{"formula": "triclinic copper tungstate", "case": "Bi_Cu, 1 in 4", "xc": "DFT-PBEsol", "remark": "not the ground state; doubtful: two programs disagree under PBEsol", "average DOS within approximately ±0.4 eV of the Fermi level [states/eV per atom]": 0.168, "degree of spin polarisation around EF [%]": -76.54, "total spin moment per cell [Bohr magnetons]": 2}
{"formula": "Mg5CdGa2", "sg": "Amm2", "xc": "DFT (LDA)", "remark": "doubtful: it includes the strain energy of another functional's geometry", "formation enthalpy [eV/atom]": -0.1}
{"formula": "InSbTe2S", "sg": "Cm", "xc": "r2SCAN+D3(BJ)", "remark": "doubtful: the cell and its end members may not have kept one structure", "alloy formation enthalpy from the P3m1 parent compounds InSbS3 and InSbTe3 [meV per atom]": 35.5}
{"formula": "L12 TaRh3", "case": "Ag_Ta, 1 in 8", "xc": "PET-OMat-S (machine-learned potential)", "energy of substitution [eV]": 3.5}
{"formula": "BaAuGe2(100)", "sg": "Cmcm", "case": "11.8 Å film", "xc": "DFT-r2SCAN", "surface energy [J m-2]": 0.8}
{"formula": "NiBiSe", "case": "(001) film, about 9 Å thick, with In for the outermost Bi", "xc": "PBEsol+DMFT", "largest screened d-shell local moment in the paramagnetic phase [Bohr magnetons]": 0.190, "largest instantaneous d-shell moment m_inst [Bohr magnetons]": 1.006, "quasiparticle mass enhancement factor m*/mb": 1.333}
{"formula": "wurtzite CdSe", "sg": "P63mc", "case": "V substituting for Cd, 1 in 18", "xc": "DFT-HSE06", "total spin moment per cell [Bohr magnetons]": 3, "largest atomic spin magnetic moment [Bohr magnetons]": 2.054}
{"formula": "Ag5Cu3", "sg": "R3m", "xc": "EAM (force field)", "elastic stiffness constant C44 [GPa]": 31.73, "Hill-averaged Poisson ratio": 0.354, "longitudinal sound velocity vl (polycrystalline) [km/s]": 4.299, "isotropic aggregate VS [km/s]": 2.043, "ΘD (elastic) [K]": 276.1}
{"formula": "CrIr5RhPd", "sg": "P4/mmm", "xc": "DFT-PBEsol", "theoretical band-gap energy [eV]": 0.0}
{"formula": "CdZn2HgSe3Te", "sg": "Cm", "xc": "Stillinger-Weber (force field)", "compression modulus [GPa]": 60}
{"formula": "La2Rh3NiAs4", "sg": "P-4m2", "case": "Ge_As (site 3 of 3), 25% Ge", "xc": "DFT-PBEsol", "average DOS within approximately ±0.4 eV of the Fermi level [states/eV per atom]": 0.635}
{"formula": "Ba3SrPt", "sg": "R-3m", "case": "La_Sr, 1 in 7", "xc": "DFT-HSE06", "average DOS within approximately ±0.4 eV of the Fermi level [states/eV per atom]": 0.673}
{"formula": "CaMgSb", "sg": "I4/mmm", "xc": "DFT-PBEsol", "formation enthalpy [eV/atom]": -0.8}
{"formula": "Y2CuAl7", "sg": "P4mm", "case": "v_Al^{×} (site 1 of 5), 30-atom cell, from the pure elements", "xc": "DFT-PBEsol", "E_f [eV]": 0.6}
{"formula": "Ge2Te3", "case": "Al_Ge (4-fold site) in a sheet, 25% Al", "xc": "MS-PBEl", "average DOS within approximately ±0.4 eV of the Fermi level [states/eV per atom]": 0.487}
{"formula": "Ca2Pd2TeSeO12", "sg": "C2", "xc": "SevenNet-l3i5 (machine-learned potential)", "Hill shear modulus [GPa]": 42.25, "E_Hill [GPa]": 109.9, "maximum zone-centre phonon frequency ω_max of the modelled cell [cm^-1]": 647.1, "alloy formation enthalpy from the P312 parent compounds CaPdSeO6 and CaPdTeO6 [meV per atom]": 0.562, "Hill-averaged Poisson ratio": 0.301, "longitudinal sound velocity vl (polycrystalline) [km/s]": 5.553}
{"formula": "Mg4Sc5Au", "sg": "P4/mmm", "xc": "DFT-HSE06", "average DOS within approximately ±0.4 eV of the Fermi level [states/eV per atom]": 0.670}
{"formula": "HfTa2Nb2", "case": "(0001) film, about 10 Å thick (on the ordered crystal's own axes)", "xc": "DFT-r2SCAN", "theoretical band-gap energy [eV]": 0.0}
{"formula": "AgAl6", "sg": "R-3m", "xc": "PET-MAD-S 1.6 (machine-learned potential)", "compression modulus [GPa]": 89}
{"formula": "KInSbH", "sg": "R3m", "xc": "HISS", "theoretical direct gap Eg,dir [eV]": 1.747}
{"formula": "Ba2RhPdGa", "sg": "P4/nmm", "xc": "PET-MAD-S 1.6 (machine-learned potential)", "compression modulus [GPa]": 34}
{"formula": "CdZnGeO4", "sg": "I2_12_12_1", "case": "Si_Ge, 1 in 4", "xc": "DFT-HSE06", "remark": "doubtful: it includes the strain energy of another functional's geometry", "energy of substitution [eV]": -3.5}
{"formula": "PdCu5Zn6", "sg": "C2/m", "case": "Li_Zn (next to 6 Cu, 2 Pd and 4 Zn), 1 in 18", "xc": "DFT-PBEsol", "a [Å]": 3.790, "lattice parameter b [Å]": 11.41, "cell parameter along the c axis [Å]": 6.963, "average nearest-neighbor distance at the 12-coordinate dopant site [Å]": 2.619, "lattice volume change on a per-atom basis [%]": -0.298}
{"formula": "Ba2AuTe2F2", "sg": "P-4m2", "case": "I substituting for Te, 1 in 8", "xc": "optB88-vdW", "average DOS within approximately ±0.4 eV of the Fermi level [states/eV per atom]": 0.375}
{"formula": "Mn2Ge", "sg": "P63/mmc", "case": "Zn substituting for Ge, 1 in 12", "xc": "DFT-r2SCAN", "a [Å]": 4.254, "cell parameter along the c axis [Å]": 5.287, "average nearest-neighbor distance at the 11-coordinate dopant site [Å]": 2.684, "lattice volume change on a per-atom basis [%]": 0.720}
{"formula": "MgCdTe2", "sg": "Cm", "case": "(010) surface, 11.4 Å film", "xc": "DFT-HSE06", "average nearest-neighbor distance [Å]": 2.772, "separation of the film's two opposite outermost atomic planes [Å]": 9.631, "shortest interatomic distance [Å]": 2.726}
{"formula": "Mg2RuIn", "sg": "P63/mmc", "case": "(0001) surface, 12.5 Å film", "xc": "rMS-RPBEl", "average DOS within approximately ±0.2 eV of the Fermi level [states/eV per atom]": 0.710}
{"formula": "K2Na2HgAs2(0001)", "sg": "R-3m", "case": "9.4 Å film", "xc": "DFT-HSE06", "surface energy [J m-2]": 0.1}
{"formula": "Ca3Au2Zn2Sb4", "sg": "P-3m1", "xc": "r2SCAN+SOC", "average DOS within approximately ±0.4 eV of the Fermi level [states/eV per atom]": 0.122}
{"formula": "MoNiB2", "sg": "P2_1/m", "xc": "mBEEF", "average DOS within approximately ±0.2 eV of the Fermi level [states/eV per atom]": 0.248}
{"formula": "MgNi2SbO6", "sg": "R3", "case": "Pd substituting for Ni (site 2 of 2), 1 in 8", "xc": "DFT-HSE06", "average DOS within approximately ±0.4 eV of the Fermi level [states/eV per atom]": 0.111, "degree of spin polarisation around EF [%]": 100, "total spin moment per cell [Bohr magnetons]": 12, "largest atomic spin magnetic moment [Bohr magnetons]": 1.620}
{"formula": "Ni7Zn3", "sg": "C2/m", "xc": "DFT-r2SCAN", "remark": "doubtful", "compression modulus [GPa]": 187}